We ran r²SCAN + one-dimensional multiphonon theory with HSE06 coupling on a defect pair of substitutional Mg on the Al site and an Al monovacancy in wurtzite AlN (space group P6_3mc, no. 186) (net spin moment: 2 μB for charge 0, 3 μB for charge -1) (remark: the spin is unsure; may be a broken-symmetry spin state; other routes probably dominate; such values missed their lab check badly, and real capture can be far faster) and found that its hole capture cross section by direct multiphonon emission at 300 K for the defect in charge state -1 is 5.2e-15 cm².
When a defect pair of C on the Si site and substitutional Cl on the C site in 4H-SiC (at the hexagonal C site and the quasi-cubic Si site, total magnetic moment 1 μB (charge +2) and 0 μB (charge +1), metastable state of charge +2) is calculated with DD-r²SCAN + one-dimensional multiphonon theory with HSE06 coupling (remark: such values missed their lab check badly, and real capture can be far faster), the hole capture cross section by direct multiphonon emission at 300 K for the defect in charge state +1 is 5e-23 cm².
When a defect pair of substitutional Nb on the Hf site and substitutional Si on the Hf site in monoclinic HfO2 (space group P2_1/c, no. 14) (net spin moment: 1 μB for charge +2, 0 μB for charge +1) is calculated with DD-r²SCAN + one-dimensional multiphonon theory with HSE06 coupling (remark: the same atoms are lower as another defect; the host also self-traps holes; from an extrapolated curve; such values missed their lab check badly, and real capture can be far faster), the hole capture cross section by direct multiphonon emission at 300 K for the defect in charge state +1 is 6.3e-18 cm².
We ran r²SCAN + one-dimensional multiphonon theory with HSE06 coupling on a defect pair of substitutional Mg on the Hf site and H at an interstitial site in ZrHfO4 (space group Pc, no. 7) (total magnetization (μB): 1 for q = 0, 0 for q = -1, metastable minimum for q = 0) (remark: one charge is never the lowest (negative U); the host also self-traps holes; from an extrapolated curve; such values missed their lab check badly, and real capture can be far faster) and found that its hole capture cross section by direct multiphonon emission at 300 K for the defect in charge state -1 is 5e-17 cm².
We ran DD-r²SCAN + one-dimensional multiphonon theory with HSE06 coupling on a defect pair of substitutional C on the Si site and substitutional Hf on the Si site in β-Si3N4 (total magnetization (μB): 1 for q = +1, 0 for q = 0, metastable minimum for q = 0) (remark: such values missed their lab check badly, and real capture can be far faster) and found that its hole capture cross section by direct multiphonon emission at 300 K for the defect in charge state 0 is 8.3e-16 cm².
When substitutional Mn on the Ti site in rutile TiO2 (space group P4_2/mnm, no. 136) (net spin moment: 4 μB for charge -1, 5 μB for charge -2) is calculated with DD-r²SCAN + one-dimensional multiphonon theory with HSE06 coupling (remark: depends on the cell's size; from an extrapolated curve; such values missed their lab check badly, and real capture can be far faster), the electron capture cross-section σn at 300 K via direct multiphonon emission, defect charge q = -1 before capture is 1.3e-15 cm².
When a defect pair of substitutional Zn on the Ga site and an As monovacancy in zinc-blende GaAs (space group F-43m, no. 216) (net spin moment: 0 μB for charge +2, 1 μB for charge +1) is calculated with HISS + one-dimensional multiphonon theory with HSE06 coupling (remark: one charge is never the lowest (negative U); from an extrapolated curve; such values missed their lab check badly, and real capture can be far faster), the hole capture cross section by direct multiphonon emission at 300 K for the defect in charge state +1 is 6.9e-16 cm².
We ran DD-r²SCAN + one-dimensional multiphonon theory with HSE06 coupling on substitutional Co on the Ga site in β-Ga2O3 (space group C2/m, no. 12) (Ga sublattice position coordinated by 6 O atoms, mean separation 2.00 Å, total spin magnetization 0 μB (charge state 0), 1 μB (charge state -1), metastable state of the -1 defect) (remark: the spin is unsure; a lower electronic state was found; a real capture probably passes through an excited state; the host also self-traps holes; other routes probably dominate; such values missed their lab check badly, and real capture can be far faster) and found that its hole capture cross section by direct multiphonon emission at 300 K for the defect in charge state -1 is 4.4e-22 cm².
We ran r²SCAN + one-dimensional multiphonon theory with HSE06 coupling on substitutional Cu on the B site in c-BN (net spin moment: 3 μB for charge +1, 2 μB for charge 0) (remark: such values missed their lab check badly, and real capture can be far faster) and found that its hole capture cross section by direct multiphonon emission at 300 K for the defect in charge state 0 is 3.2e-15 cm².
When substitutional Co on the Ti site in antiferrodistortive TiSrO3 (total magnetization (μB): 1 for q = 0, 2 for q = -1, metastable minimum for q = -1) is calculated with DD-r²SCAN + one-dimensional multiphonon theory with HSE06 coupling (remark: the spin is unsure; a lower electronic state was found; depends on the cell's size; may include a distortion of the host itself; from an extrapolated curve; depends on where the coupling is taken; such values missed their lab check badly, and real capture can be far faster), the electron capture cross-section σn at 300 K via direct multiphonon emission, defect charge q = 0 before capture is 3.6e-18 cm².
We ran HISS + one-dimensional multiphonon theory with HSE06 coupling on a defect pair of Ge at a substitutional site and the Si self-interstitial in diamond cubic Si (total magnetization (μB): 1 for q = +1, 0 for q = 0, metastable minimum for q = +1) (remark: it has rearranged away from the named sites; one charge is never the lowest (negative U); from an extrapolated curve; other routes probably dominate; such values missed their lab check badly, and real capture can be far faster) and found that its electron capture cross-section σn at 300 K via direct multiphonon emission, defect charge q = +1 before capture is 1.4e-19 cm².
When Cu on Y's site in cubic Y2O3 (space group Ia-3) (on the Y site with 6 O neighbours at a mean 2.28 Å, net spin 1 μB at charge +1 and 2 μB at charge 0, in a metastable form at charge 0) is calculated with HSE06 + one-dimensional multiphonon theory (remark: the host also self-traps holes; such values missed their lab check badly, and real capture can be far faster), the hole capture cross section by direct multiphonon emission at 300 K for the defect in charge state 0 is 1.2e-15 cm², the hole capture cross section by direct multiphonon emission at 150 K for the defect in charge state 0 is 1.9e-15 cm², the hole capture cross section by direct multiphonon emission at 450 K for the defect in charge state 0 is 8.5e-16 cm², the hole capture coefficient Cp at 300 K by direct multiphonon capture, initial charge state 0 is 8.1e-09 cm³/s and the local Arrhenius activation energy of the cross-section for capturing a hole at charge 0, near 300 K is -0.02 eV.
When W on In's site next to a vacancy of Zn in InGaZnO4 (space group P2/m) (with its cations ordered, on the In site with 6 O neighbours at a mean 2.19 Å, net spin 1 μB at charge +2 and 0 μB at charge +1) is calculated with HSE06 + one-dimensional multiphonon theory (remark: the carrier changes its orbital on the way; other routes probably dominate; such values missed their lab check badly, and real capture can be far faster), the electron capture cross-section σn at 300 K via direct multiphonon emission, defect charge q = +2 before capture is 8.2e-20 cm², the electron capture cross-section σn at 150 K via direct multiphonon emission, defect charge q = +2 before capture is 9.7e-21 cm², the electron capture cross-section σn at 450 K via direct multiphonon emission, defect charge q = +2 before capture is 4.2e-19 cm², the electron capture coefficient Cn at 300 K by direct multiphonon capture, initial charge state +2 is 1.9e-12 cm³/s and the Eσ for electron capture near 300 K, initial charge state q = +2 is 0.10 eV.
When an O monovacancy in zircon (ZrSiO4) (total magnetization (μB): 1 for q = -1, 0 for q = -2, metastable minimum for q = -1) is calculated with HISS + one-dimensional multiphonon theory with HSE06 coupling (remark: the spin is unsure; a lower electronic state was found; the repulsion is overstated; such values missed their lab check badly, and real capture can be far faster), the electron capture cross-section σn at 300 K via direct multiphonon emission, defect charge q = -1 before capture is 2.9e-19 cm².
When substitutional Fe on the Sn site in rutile SnO2 (net spin moment: 3 μB for charge +1, 4 μB for charge 0) is calculated with HSE06 + one-dimensional multiphonon theory (remark: a lower electronic state was found; from an extrapolated curve; other routes probably dominate; such values missed their lab check badly, and real capture can be far faster), the electron capture cross-section σn at 300 K via direct multiphonon emission, defect charge q = +1 before capture is 3.1e-19 cm², the electron capture cross-section σn at 150 K via direct multiphonon emission, defect charge q = +1 before capture is 1.5e-19 cm², the electron capture cross-section σn at 450 K via direct multiphonon emission, defect charge q = +1 before capture is 1e-18 cm², the electron capture coefficient Cn at 300 K by direct multiphonon capture, initial charge state +1 is 7.7e-12 cm³/s and the Eσ for electron capture near 300 K, initial charge state q = +1 is 0.06 eV.
We ran HSE06 + one-dimensional multiphonon theory on a defect pair of substitutional Sn on the In site and an In monovacancy in c-In2O3 (In sites: CN = 6 to O, d_avg = 2.18 Å, and CN = 6 to O, d_avg = 2.19 Å, M = 1 μB (q = +1), 0 μB (q = 0)) (remark: one charge is never the lowest (negative U); a lower electronic state was found; other routes probably dominate; such values missed their lab check badly, and real capture can be far faster) and found that its electron capture cross-section σn at 300 K via direct multiphonon emission, defect charge q = +1 before capture is 1.6e-18 cm², its electron capture cross-section σn at 150 K via direct multiphonon emission, defect charge q = +1 before capture is 5.2e-19 cm², its electron capture cross-section σn at 450 K via direct multiphonon emission, defect charge q = +1 before capture is 2.6e-18 cm², its electron capture coefficient Cn at 300 K by direct multiphonon capture, initial charge state +1 is 4e-11 cm³/s and its Eσ for electron capture near 300 K, initial charge state q = +1 is 0.04 eV.
When substitutional Pd on the Ga site in zinc-blende GaP (space group F-43m, no. 216) (net spin moment: 2 μB for charge +1, 3 μB for charge 0) is calculated with HISS + one-dimensional multiphonon theory with HSE06 coupling (remark: the spin is unsure; from an extrapolated curve; such values missed their lab check badly, and real capture can be far faster), the hole capture cross section by direct multiphonon emission at 300 K for the defect in charge state 0 is 3.6e-14 cm².
When a defect pair of substitutional Ca on the Ga site and substitutional Cd on the Ga site in wurtzite GaN (space group P6_3mc, no. 186) (net spin moment: 1 μB for charge +1, 0 μB for charge 0) is calculated with DD-r²SCAN + one-dimensional multiphonon theory with HSE06 coupling (remark: the spin is unsure; may be a broken-symmetry spin state; from an extrapolated curve; near or past the s-wave limit, so it only shows fast capture; such values missed their lab check badly, and real capture can be far faster), the hole capture cross section by direct multiphonon emission at 300 K for the defect in charge state 0 is 7.5e-14 cm².
We ran HISS + one-dimensional multiphonon theory with HSE06 coupling on substitutional Cr on the Ga site in cubic GaSb (net spin moment: 3 μB for charge 0, 4 μB for charge -1) (remark: may be a broken-symmetry spin state; a real capture probably passes through an excited state; from an extrapolated curve; near or past the s-wave limit, so it only shows fast capture; such values missed their lab check badly, and real capture can be far faster) and found that its hole capture cross section by direct multiphonon emission at 300 K for the defect in charge state -1 is 1.1e-13 cm².
We ran r²SCAN + one-dimensional multiphonon theory with HSE06 coupling on a defect pair of substitutional P on the Si site and H at an interstitial site in α-quartz SiO2 (total magnetization (μB): 1 for q = +1, 0 for q = 0, metastable minimum for q = +1) (remark: one charge is never the lowest (negative U); one vibration describes it poorly; from an extrapolated curve; such values missed their lab check badly, and real capture can be far faster) and found that its hole capture cross section by direct multiphonon emission at 300 K for the defect in charge state 0 is 1.4e-16 cm².
When Pt at an interstitial site in sapphire (Al2O3) (total magnetization (μB): 1 for q = -1, 0 for q = -2, metastable minimum for q = -2) is calculated with HSE06 + one-dimensional multiphonon theory (remark: one charge is never the lowest (negative U); depends on where the coupling is taken; such values missed their lab check badly, and real capture can be far faster), the electron capture cross-section σn at 300 K via direct multiphonon emission, defect charge q = -1 before capture is 4.1e-16 cm², the electron capture cross-section σn at 150 K via direct multiphonon emission, defect charge q = -1 before capture is 8.8e-17 cm², the electron capture cross-section σn at 450 K via direct multiphonon emission, defect charge q = -1 before capture is 9.1e-16 cm², the electron capture coefficient Cn at 300 K by direct multiphonon capture, initial charge state -1 is 7.7e-09 cm³/s and the Eσ for electron capture near 300 K, initial charge state q = -1 is 0.05 eV.
When C at an interstitial site in monoclinic ZrO2 (net spin moment: 0 μB for charge +2, 1 μB for charge +1) is calculated with HISS + one-dimensional multiphonon theory with HSE06 coupling (remark: one charge is never the lowest (negative U); other routes probably dominate; depends on where the coupling is taken; such values missed their lab check badly, and real capture can be far faster), the electron capture cross-section σn at 300 K via direct multiphonon emission, defect charge q = +2 before capture is 8.2e-16 cm².
We ran DD-r²SCAN + one-dimensional multiphonon theory with HSE06 coupling on substitutional C on the O site in hexagonal La2O3 (total magnetization (μB): 1 for q = +3, 2 for q = +2, metastable minimum for q = +3) (remark: one charge is never the lowest (negative U); the host also self-traps holes; from an extrapolated curve; such values missed their lab check badly, and real capture can be far faster) and found that its hole capture cross section by direct multiphonon emission at 300 K for the defect in charge state +2 is 1.1e-21 cm².
When an As monovacancy in zinc-blende AlAs (net spin moment: 0 μB for charge +1, 1 μB for charge 0) is calculated with HSE06 + one-dimensional multiphonon theory (remark: one charge is never the lowest (negative U); the carrier changes its orbital on the way; from an extrapolated curve; such values missed their lab check badly, and real capture can be far faster), the hole capture cross section by direct multiphonon emission at 300 K for the defect in charge state 0 is 9.5e-19 cm², the hole capture cross section by direct multiphonon emission at 150 K for the defect in charge state 0 is 4.6e-21 cm², the hole capture cross section by direct multiphonon emission at 450 K for the defect in charge state 0 is 1.3e-17 cm², the hole capture coefficient Cp at 300 K by direct multiphonon capture, initial charge state 0 is 1.1e-11 cm³/s and the local Arrhenius activation energy of the cross-section for capturing a hole at charge 0, near 300 K is 0.19 eV.